DFT results

formula & case & theory & remark & result \\
\hline
amorphous InGaZnO$_4$ quenched at 3 K/ps & O atom (bonded to 2 In and 1 Ga; 3.74 Å from the defect) at interstitial H (charge +1; as a hydroxyl; nearest metals In at 2.3 Å, Zn at 2.4 Å, Zn at 2.4 Å, Ga at 2.7 Å and In at 2.8 Å) & HSE06 on r²SCAN geometries & such values missed their lab check; a learned potential made the glass; includes a lasting rearrangement of the glass & ¹⁷O quadrupole coupling C_Q (eQV_zz/h) 4.22 MHz \\
bare Si(111), with adatoms and rest atoms (2×2) & surface Si atom (bonded to 3 Si, and to Hf of the adsorbate; 0.3 Å above the adsorbate-free surface's top heavy atom) beside reacted HfCl4 (split into Cl3Hf (on Si) and Cl (on Si)), surface coverage 0.65 nm⁻² & HSE06 ΔSCF on r²SCAN+rVV10 geometries & its lab check passed, but had no case like this; the real surface's full reconstruction is left out; other products may be lower & Si 2p3/2 core ionization energy (relative to the vacuum level of the surface with no adsorbate, calibrated using one experimental peak) 104.56 eV; ΔE$_B$(Si 2p3/2) relative to the substrate line 0.46 eV \\
CH$_3$CH$_2$CH$_3$* dissociation to CH$_3$CHCH$_3$* and H* on C54-phase TiSi$_2$(131) with mixed Si/Ti termination (indexed with a < b < c) & - & harmonic transition-state theory on rev-vdW-DF2 & this method missed its lab check on barriers & log10 k$_f$(200 °C) in s⁻¹ 4.5; log10 k$_f$(300 °C) in s⁻¹ 5.9; log10 k$_f$(400 °C) in s⁻¹ 6.8; lg(k$_{rev}$/s⁻¹) at 300 °C, site-normalised, unit coverages 8.5; log10 of the reactive sticking coefficient at 300 °C -4.2 \\
amorphous Ta$_2$O$_5$ with 4.7 OH/nm² & reaction O-H* + Ru(EtCp)2 → O-Ru(EtCp)* + EtCpH (Ru(EtCp)2 = bis(ethylcyclopentadienyl)ruthenium) at a full inhibitor layer of butanethiol (bound by BuSH + OH* → C4H9S* + H2O; 3.1 per nm²), 1.27 nm² surface unit cell & rev-vdW-DF2//r²SCAN+rVV10 & not checked against measurements; one patch of a glass that a learned potential made; the slab has a lower form & ΔE, separated reactants → adsorbed products 0.75 eV \\
model SiOCH: methylated a-SiO$_2$, 2.8 Si-CH$_3$ nm⁻², 1.4 OH nm⁻² & reaction C4H12NSi* + H2O → C4H13NOSi + H* at a full inhibitor layer of bis(dimethylamino)dimethylsilane (bound by SiMe2(NMe2)2 + H* → SiC4H12N* + C2H7N; 0.7 per nm²), 1.45 nm² surface unit cell & HSE06-D3(BJ)//r²SCAN+rVV10 & r2SCAN+rVV10 missed its lab check on layers' densities and losses; one patch of a glass that a learned potential made; the slab may have a lower form & transition-state energy relative to the adsorbed state 1.68 eV; energy of the transition state with respect to the separated reactants 1.38 eV; ΔE, separated reactants → adsorbed products -0.19 eV; reaction energy to the fully separated products, referenced to the separated reactants 0.75 eV; desorption energy E$_{des}$ of the gas-phase product 0.94 eV \\
surface reaction CH$_3$CCH$_3$* + O* ⟶ CH$_3$CCH$_2$* + OH* on the W(110) slab & - & RPBE//rev-vdW-DF2 & not checked against measurements & reaction energy with each species adsorbed separately 0.12 eV \\
bare Ru(0001) slab & reaction HfI4 → HfI3* + I* at a full inhibitor layer of trimethoxy(propyl)silane (bound by Si(nPr)(OMe)3 → SiC6H15O3* + ½ H2; 1.9 per nm²), less one molecule per cell,, 1.57 nm² surface unit cell & r²SCAN+rVV10 & an unconfirmed saddle & reacting Hf–I bond distance at the saddle point 3.26 Å; reacting I–Ru bond distance at the saddle point 2.92 Å \\
the reaction Ir(CH2CHCH2)* + O* → Ir(CH2CCH2)* + OH* on Ir(211) & - & harmonic transition-state theory on r²SCAN+rVV10//rev-vdW-DF2 & the same calculation in rev-vdW-DF2 missed its lab check on barriers & log10 of the site-normalized forward rate constant in s⁻¹ at unit coverages, 200 °C -4.5; log10 of the site-normalized forward rate constant in s⁻¹ at unit coverages, 300 °C -1.5; log10 of the site-normalized forward rate constant in s⁻¹ at unit coverages, 400 °C 0.7; lg(k$_{rev}$/s⁻¹) at 300 °C, site-normalised, unit coverages -1.3 \\